Calculated properties

crystal, space group, case, functional, remark, result, measured
YNi₂Zn₃, P6/mmm, "Lu(Y) center, 1 in 6", r²SCAN, -, density of electronic states g(E) within roughly 0.4 eV on either side of the Fermi level 0.564 states/eV per atom, -
Ti₆TaIn₅, Cmmm, "Sn(In) center (site 1 of 3), 20% Sn", PBEsol, -, density of electronic states g(E) within roughly 0.4 eV on either side of the Fermi level 0.927 states/eV per atom, -
xifengite (Fe₅Si₃), -, -, rMS-RPBEl, -, density of electronic states g(E) within roughly 0.4 eV on either side of the Fermi level 0.698 states/eV per atom; spin polarization ratio near the Fermi energy -48.45 %; largest single-site spin moment (m_max) 2.053 μB, "ordered moment 1.05 μB (Mn5Si3 type, for Fe, one of two inequivalent Fe sites)"
Sn₂Si₄CGe₅, R3, -, PBEsol, -, density of electronic states g(E) within roughly 0.4 eV on either side of the Fermi level 0.169 states/eV per atom, -
La2Ru2Al, Immm, -, PBEsol, -, density of electronic states g(E) within roughly 0.4 eV on either side of the Fermi level 0.705 states/eV per atom, -
Fe₁₁Si₅, Pm3̄m, -, optB88-vdW, -, density of electronic states g(E) within roughly 0.4 eV on either side of the Fermi level 0.765 states/eV per atom; spin polarization ratio near the Fermi energy 41.79 %; largest single-site spin moment (m_max) 2.506 μB, -
Mg₉LaY₂, C2/m, "neutral Mg(Y) center, 36-atom cell", PBEsol, -, density of electronic states g(E) within roughly 0.4 eV on either side of the Fermi level 0.806 states/eV per atom, -
Ba₃LaAu₄, P4/mmm, "Pt(Au) center (8-fold site), 1 in 16", r2SCAN+SOC, -, density of electronic states g(E) within roughly 0.4 eV on either side of the Fermi level 0.695 states/eV per atom, -
Mg6In2Ga, P-62m, -, N12, doubtful, density of electronic states g(E) within roughly 0.4 eV on either side of the Fermi level 0.316 states/eV per atom, -
MgTiIrRh, F4̄3m, "neutral V(Ir) center, 32-atom cell", r²SCAN, -, density of electronic states g(E) within roughly 0.4 eV on either side of the Fermi level 0.322 states/eV per atom, -
Ge₆SiC, R3m, "neutral V(Ge) center (site 1 of 6), 32-atom cell", LDA, -, density of electronic states g(E) within roughly 0.4 eV on either side of the Fermi level 0.219 states/eV per atom, -
Pd3CuO, Pm-3m, -, HSE06, -, density of electronic states g(E) within roughly 0.4 eV on either side of the Fermi level 0.329 states/eV per atom, -
Ti₆CuTe₂, P6̄2m, -, r²SCAN, -, density of electronic states g(E) within roughly 0.4 eV on either side of the Fermi level 0.758 states/eV per atom, -
Hf₃Zr₃VBi₂, P31m, "neutral vanadium self-interstitial, 27-atom cell", HSE06, "doubtful: the average over energy may be far from the value at the Fermi level itself, and can even change the other way", density of electronic states g(E) within roughly 0.4 eV on either side of the Fermi level 0.568 states/eV per atom, -
Ba5Sr5Mg2, C2/m, -, r2SCAN+D3(BJ), -, density of electronic states g(E) within roughly 0.4 eV on either side of the Fermi level 1.317 states/eV per atom, -
CrPd14Te, P4/mmm, "neutral Cr-on-Pd antisite (site 2 of 5), 32-atom cell", PBEsol, -, density of electronic states g(E) within roughly 0.4 eV on either side of the Fermi level 1.185 states/eV per atom; spin polarization ratio near the Fermi energy 23.15 %; total magnetic moment per cell 9.28 μB; largest single-site spin moment (m_max) 3.116 μB, -
Y₃Cu₄Si₂Ge₂, Cm, -, MS-B86bl, -, density of electronic states g(E) within roughly 0.4 eV on either side of the Fermi level 0.232 states/eV per atom, -
CuAl2-type Ta₂Ni, -, "Na(Ta) center, 1 in 16", HSEsol, -, density of electronic states g(E) within roughly 0.4 eV on either side of the Fermi level 0.656 states/eV per atom, -
HfRh2Al5, I4/mmm, "neutral Al interstitial, 40-atom cell", PBEsol, -, density of electronic states g(E) within roughly 0.4 eV on either side of the Fermi level 0.330 states/eV per atom, -
RhCu₄, I4/m, "neutral Oᵢ center, 30-atom cell", r²SCAN, -, density of electronic states g(E) within roughly 0.4 eV on either side of the Fermi level 0.582 states/eV per atom, -
Ti2CSb, R-3m, "neutral O interstitial, 28-atom cell", HLE17, -, density of electronic states g(E) within roughly 0.4 eV on either side of the Fermi level 0.768 states/eV per atom, -
Ir2HgO6, P-31m, "neutral Hg-on-Ir antisite, 27-atom cell", PBEsol+SOC, -, density of electronic states g(E) within roughly 0.4 eV on either side of the Fermi level 0.644 states/eV per atom; total magnetic moment per cell 0.006 μB; largest single-site spin moment (m_max) 0.004 μB, -
β-MoGe₂, I4/mmm, "Pb(Mo) center, 11.1% Pb", PBEsol, -, density of electronic states g(E) within roughly 0.4 eV on either side of the Fermi level 0.325 states/eV per atom, -
BaMg2, P63/mmc, "Ca substituting for Ba, 1 in 12", optB88-vdW, -, density of electronic states g(E) within roughly 0.4 eV on either side of the Fermi level 0.820 states/eV per atom, -